Simulation summary

r²SCAN+rVV10 gives substitutional Cd on the W site in freestanding 2H-WS2 monolayer (remark: such values missed their lab check) a transition level above valence band (+1/0) of 0.13 eV, a transition level below conduction band (+1/0) of 1.85 eV, a transition level relative to the vacuum level (+1/0) of -5.82 eV, a transition level above valence band (0/-1) of 1.17 eV, a transition level below conduction band (0/-1) of 0.81 eV and a transition level relative to the vacuum level (0/-1) of -4.79 eV.
DFT (r2SCAN) gives an H-occupied O vacancy in amorphous In-W oxide with In:W = 14:1 (q = +1, d(H–In) = 1.92, 2.01, 2.27 Å, shortest d(H–O) = 2.60 Å) (remark: a learned potential made the glass; this method's wavenumbers just missed their lab check) a highest harmonic wavenumber of H of 1166 cm-1 and a Bader charge of H of -0.47 e.
DFT (r2SCAN) gives interstitial Mo in zinc-blende GaAs in F-43m (net spin 1 μB at charge +1 and 0 μB at charge 0) (remark: from an extrapolated curve; such barriers missed their lab check, and real ones can be far lower) a classical capture barrier from the configuration-coordinate curves (hole capture at charge 0) of 0.46 eV.
B3LYP-D4/C-PCM gives the first reaction intermediate formed when H3PO4 breaks the Si-O bond of Si(OH)F2-OSiH3 (a model cluster for SiO2) in water (no further explicit waters, etchant at 1 mol/L, associative path; at this point: adduct) a Si-O distance (bond to the leaving group) of 1.632 Å.
RPBE//r²SCAN+rVV10 predicts that the ligand transfer F* + SiCl2(CH3)2 → Cl* + SiFCl(CH3)2, which hands Cl to a top Sc atom (originally bonded to 6 F) on ScF3 (100) facet at its site of sixfold coordination (surface area of 1.62 nm² per cell) (remark: not checked against measurements; other bonds change too) has a reaction energy (from the separated reactants to the separated products) of -0.01 eV, a reaction energy (from the separated reactants to the adsorbed products, before desorption) of 0.00 eV and a desorption energy of the gaseous product of -0.01 eV.
rev-vdW-DF2 gives SiH3CH3* on Co/Si-terminated CoSi2(110) (remark: some starts fell apart, so it may be short-lived) a zero-point energy change on adsorption of 0.01 eV, a net Bader charge on the adsorbate of -0.03 e, a work function change on adsorption (one adsorbate per 1.21 nm²) of -0.17 eV and a highest harmonic wavenumber of the adsorbate of 3024 cm-1.
HSE06 on r²SCAN geometries gives the N PKA in Si3N4 (β-Si3N4, 3-fold-axis site, 3-coordinated (Si), 182 atoms at 0 K, PKA along hexagonal [-0.96 1 -0.04 0.97], 15° from the nearest bonded-neighbour direction, 0.5 Å impact parameter on the Si atom 1.7 Å ahead, single MD trajectory, ER = 42.8 eV) (remark: not checked against measurements) an energy stored in the relaxed damage of 9.03 eV.
rev-vdW-DF2 predicts that the band of the Mo-O stretch of O bonded to Mo (one mode per cell) at the reacting site before the step O-MoF5* + H2O → O-MoF4(OH)* + HF (earlier: MoF6 binds at O-H and loses F as HF) on hydroxylated (-111) face of monoclinic-phase HfO2 with singly coordinated OH at 2.3 nm⁻² and bridging OH at 2.3 nm⁻² (in-plane cell area of 1.3 nm²) (remark: not checked against measurements; other bonds also changed, which the equation doesn't show) has an infrared intensity (per cell, field normal to the surface) of 13 km/mol.
PBEsol on r²SCAN geometries gives vacancy-mediated migration of tantalum in TiSi in Pnma, No. 62 (Ti-site substitution plus Ti vacancy, b < c < a cell convention) (remark: the same calculation in r2SCAN missed its lab check) an activation energy of diffusion at a fixed vacancy concentration of 3.89 eV.
HSE06 on r²SCAN+rVV10 geometries gives non-polar orthorhombic (Pbcn) Hf0.5Zr0.5O2 with S on 6.25% of the anion sites (fully relaxed, single Hf16Zr16O60S4 SQS) (remark: not checked against measurements) a theoretical band gap (counting any defect levels) of 4.5 eV.
HSE06 on r²SCAN geometries predicts that an O atom (neighbours Zn at 2.03 Å (which has 3 O), In at 2.15 Å (5 O), Zn at 2.16 Å (4 O), In at 2.26 Å (5 O); 2.55 Å from the defect) at an O vacancy holding one H (charge -1; as H on metal; the missing O was bonded to 1 In and 3 Zn; nearest metals Zn at 1.7 Å, Zn at 1.9 Å, In at 2.0 Å, Zn at 2.1 Å and Zn at 3.3 Å) in amorphous InGaZnO_x (In/Ga/Zn molar ratio 3/1/2) (remark: such values missed their lab check; a learned potential made the glass; it may ionize in a larger cell; metals trap two of the electrons, and in HSE06 such forms are almost never as stable as charge +1) has a quadrupole coupling C_Q of ¹⁷O of 4.94 MHz and a field-gradient asymmetry η of 0.32.
r²SCAN on HSE06 geometries gives the N_Ge-Ga_Ge associate in diamond-cubic Ge in Fd-3m, No. 227 (at the measured lattice, charge -1, spin 1/2, about C3v symmetry, nucleus: Ge with 1 N at 2.08 Å and 3 Ge at 2.50 Å, with the most spin, mean of 3 alike) (remark: the cell is far too small for this state; sensitive to the k-mesh; the isotropic part lacks core polarization) an isotropic ⁷³Ge hyperfine coupling a of -66.7 MHz and an axial ⁷³Ge hyperfine coupling b (A∥ = a + 2b) of -2.07 MHz.
r²SCAN+rVV10 predicts that layered hexagonal AlN co-doped with 16.7 cat% Zn and 16.7 cat% Ti, held flat (lattice-matched in plane to wurtzite (0001), biaxially strained by -1%, one SQS supercell (Al32Zn8Ti8N48)) (remark: not checked against measurements) has a lattice constant a of 3.132 Å and a lattice constant c of 4.571 Å.
RPBE//r²SCAN+rVV10 gives the reaction O-H* + SiCl4 + MeNH2 → O-SiCl3* + MeNH2·HCl (first ligand exchange) on α-cristobalite SiO2(101) with 4.9 single silanols per nm² (1.63 nm² cell) (remark: r2SCAN+rVV10 missed its lab check on barriers) an activation barrier (from the adsorbed state) of 0.62 eV, a transition-state energy (relative to the separated reactants) of 0.48 eV, a reverse barrier (from the adsorbed products) of 1.49 eV and an overall barrier (largest rise from any state to a later one, desorption included) of 0.62 eV.
DFT (r2SCAN) gives vacancy-mediated migration of zinc in Ru2Al3 in I4/mmm, No. 139 (substituting for Ru, as a complex with a vacant Ru site) (remark: not checked against measurements; an upper bound; activation energies built on it missed their lab check) a migration barrier (within the (001) plane) of 3.37 eV, a upper bound on the migration barrier (in all three dimensions) of 6.63 eV and a top of the highest hop in which the guest moves (above the lowest guest-vacancy pair) of 2.27 eV.
hybrid DFT (HSE06) gives Ti on Ga's site in zinc-blende GaP in F-43m (net spin 0 μB at charge +1 and 1 μB at charge 0) (remark: such energies were too low in their lab check) a vertical emission energy if radiative (electron capture at charge +1) of 1.53 eV, a vertical photoionization energy (electron release from charge 0) of 1.84 eV, a vertical emission energy if radiative (hole capture at charge 0) of 0.41 eV and a vertical photoionization energy (hole release from charge +1) of 0.73 eV.
r²SCAN on r²SCAN+rVV10 geometries gives a Cl atom (in Cl2S, which has no bond to the surface; bonded to S; one of 2 alike) of reacted SOCl2 (split into Cl2S (with no bond to the surface) and O (on Si)) on Si(100)-(2×1) slab with one OH at the same end of every dimer in a row and one H at the opposite end (coverage 0.85 × 10¹⁴ cm⁻²) (remark: the surface is metastable, as it has a lower form; other products may be lower) a Bader charge of Cl (ground state) of -0.25 e and a range of the initial-state Cl 2p3/2 shifts over the like atoms (highest less lowest) of 0.30 eV.
RPBE on r²SCAN geometries predicts that a recoiling N atom in GaN in P63mc (wurtzite structure, bonded to 4 Ga, 192-atom cell at 0 K, kicked about 3° off the line of one of its bonds, away from that neighbour, 68° from pointing at a bonded neighbour, 107° from the c axis, on a line that passes 1.4 Å from the N atom 4.3 Å ahead, one trajectory after a recoil of 17.2 eV) (remark: not checked against measurements) has an energy stored in the relaxed damage of 7.71 eV.
DFT (PBEsol) predicts that the band of the bend of OH bonded to Ga (the lower in wavenumber of 2 such; one mode per cell) at the reacting site before the step O-H* + O-AlMe2* → (O)2AlMe* + CH4 (earlier: AlMe3 monomer binds at O-H and loses Me as CH4) on a-InGaZnO4 (6.9 OH/nm²) (in-plane cell area of 1.2 nm²) (remark: such values missed their lab check in r2SCAN+rVV10; one small patch, and a learned potential made the glass) has a harmonic wavenumber of 847 cm-1.
rev-vdW-DF2 gives HCN(ads) → CN(ads) + H(ads) on the Ir(100) surface (remark: this method missed its lab check) an activation barrier from the adsorbed reactant of 0.71 eV and an energy of the transition state relative to the gas-phase reactant of -1.57 eV.
B2GP-PLYP-D3(BJ)//ωB97X-D3(BJ) predicts that the gas-phase dissociative ionization e⁻ + InCl(NMe2) → InCl + NMe2⁺ (rearranged) + 2 e⁻ (remark: not checked against measurements) has a thermochemical threshold energy at 0 K of 6.26 eV.
DD-RSH-CAM predicts that Ar_i in rhombohedral Sb2Te3 in R-3m, No. 166 has a distance from the Ar atom to its nearest neighbour, Te (charge 0) of 3.15 Å.
r²SCAN+rVV10 predicts that the ligand transfer F* + AlCl2(CH3) → Cl* + AlFCl(CH3), which hands Cl to a top Al atom (originally bonded to 2 O and 2 F) on a-Al2O3 surface, F surface density 7.2 nm⁻² (surface area of 1.11 nm² per cell) (remark: one patch of a glass that a learned potential made; the surface is metastable, as it has a lower form) has a length of the new Cl-Al bond in the product of 2.08 Å.
r²SCAN + T-matrix and Boltzmann transport gives Cr on Al's site in zinc-blende AlP in F-43m (charge +1, 2 unpaired electrons, no free-carrier scattering, 1e20 defects/cm³) (remark: this method missed its lab check on dopants that give free carriers; leaves out scattering by the defect's spin or reorientation) a mean phonon-defect scattering rate from the mass change alone (1 THz) of 0.031 ns⁻¹, a mean phonon-defect scattering rate from the mass change alone (1.5 THz) of 0.18 ns⁻¹, a mean phonon-defect scattering rate from the mass change alone (2 THz) of 0.77 ns⁻¹, a mean phonon-defect scattering rate from the mass change alone (3 THz) of 11 ns⁻¹, a mean phonon-defect scattering rate from the mass change alone (4 THz) of 37 ns⁻¹ and a mean phonon-defect scattering rate from the mass change alone (6 THz) of 22 ns⁻¹.